## TiO2 in the anatase structure with Ti-site substitution of 3 Sn per 8 f.u., one quasi-random cell, stress-free, space group P2
r2SCAN+rVV10 results
remark: not checked against measurements
effective coordination number of Ti: 5.9
maximum Ti displacement from the ideal position: 0.07 Å
maximum O displacement from the ideal position: 0.11 Å

## β-N4Si3 (P6_3/m, no. 176), Ir dopant on a Si site, net spin 0 μB at charge +1 and 1 μB at charge 0
DFT-HSE06 results
remark: such values missed their lab check
FWHM at 0 K of the luminescence from electron capture by a centre of charge +1: 0.52 eV
spectral width of the emission at T = 0 K (h⁺ capture, initial q = 0): 0.50 eV

## O2 adsorbed on bare wurtzite ZnO(10-10), coverage 0.75 per nm², intact
r2SCAN+rVV10 results
surface distortion energy: 0.01 eV
deformation energy of the adsorbate: 0.00 eV
adsorbate-slab interaction energy, excluding deformation energies: -0.27 eV
nonlocal correlation contribution to the adsorption energy (dispersion): -0.11 eV
change in zero-point energy upon adsorption: 0.02 eV
highest-frequency harmonic mode of the adsorbate: 1587 cm⁻¹

## gas-phase dissociative electron attachment e⁻ + Hdmap → dmap⁻ + H, parent molecule: 1-dimethylamino-2-propanol, dmap: 1-dimethylamino-2-propoxyl radical
PBE0-D3(BJ)//ωB97X-D3(BJ) results
remark: not checked against measurements
0 K thermochemical threshold energy: 2.58 eV

## Hf0.5Zr0.5O2 in the monoclinic P21/c structure with 3.12% O-site vacancies, uncompensated, stress-free, one quasi-random Hf16Zr16O62 cell
DFT (LDA) results
remark: not checked against measurements
shortest cell edge in the pseudocubic setting: 5.057 Å
middle pseudocubic lattice parameter: 5.167 Å
longest edge of the pseudocubic cell: 5.202 Å

## isolated neutral Ga–Re atom pair, lowest electronic state found, relative to the separate atoms
scalar-relativistic Hartree-Fock results
remark: not checked against measurements
interaction energy ΔE_int at 0.35 Å: 8077.3 eV
interaction energy ΔE_int at 0.4 Å: 5470.1 eV
interaction energy ΔE_int at 0.45 Å: 3840.1 eV
interaction energy ΔE_int at 0.5 Å: 2762.9 eV
interaction energy ΔE_int at 0.6 Å: 1461.8 eV
interaction energy ΔE_int at 0.7 Å: 797.1 eV

## V_O near the interface of orthorhombic Hf0.5Zr0.5O2 with its (100) face on amorphous SiO2, 3.0 Å into the orthorhombic Hf0.5Zr0.5O2 from interface 1, at a site bonded to 2 Hf + 2 Zr
DFT-HSE06 results
remark: one site in one model; this method missed its lab check; includes rebonding
vertical level above valence band of orthorhombic Hf0.5Zr0.5O2 (charge -1 to 0): 4.08 eV
Franck-Condon shift in the final state of the -1 → 0 charge transition: 1.01 eV
ΔQ between the relaxed geometries of charge states 0 and -1: 5.1 amu^½ Å

## the reaction CH3CH2CH2C* → CH3CH2CHC* + H* on Si-terminated tetragonal WSi2(112)
rev-vdW-DF2 results
remark: not checked against measurements
Δ_rE for separately adsorbed species: 0.12 eV

## gaseous SnH2(thf), name: dihydrido(tetrahydrofuran)tin
ωB97X-D3(BJ) results
ZPE: 3.590 eV

## lanthanum-doped Hf0.5Zr0.5O2 in the polar Pca2_1 phase, La on 12.5% of cation sites with compensating V_O on 3.12% of O sites, stress-free, one quasi-random Hf14Zr14La4O62 cell, single domain, axis 1 the long one and 3 along the polarization as counted from fluorite
DFT-HSE06 results
remark: not checked against measurements; the polar phase is strongly distorted
stress-form piezoelectric constant (e31): -1.48 C/m²
stress-form piezoelectric constant (e32): -1.47 C/m²
stress-form piezoelectric constant (e15): -0.08 C/m²
stress-form piezoelectric constant (e24): 0.44 C/m²

## clean (110) surface of molybdenum, surface Mo atom (bonded to 10 Mo, and to C and Mo of the adsorbate; 0.1 Å above the adsorbate-free surface's top heavy atom) beside intact adsorbed Mo(C6H6)2, coverage 0.89 per nm²
RPBE ΔSCF on r2SCAN+rVV10 geometries results
remark: its lab check passed, but had no case like this; partly dissociated, with a bond stretched by over 18%; at best metastable, as a reacted form is lower
Mo 3d5/2 binding energy (referenced to the Fermi level, calibrated to one measured line): 227.85 eV
ΔE_B(Mo 3d5/2) relative to the substrate line: -0.05 eV

## a-In–Ga–Zn–O with cation ratio In:Ga:Zn = 3:1:1, In atom (bonded to 5 O; 3.83 Å from the defect) at an O vacancy (charge 0; the missing O was bonded to 3 In and 1 Ga; nearest metals In at 2.1 Å, In at 2.1 Å, Ga at 2.2 Å, In at 2.4 Å and In at 2.6 Å)
LAK on r2SCAN geometries results
remark: such values missed their lab check, which had only other elements; a learned potential made the glass; it may ionize in a larger cell
¹¹⁵In quadrupolar coupling constant C_Q: 198 MHz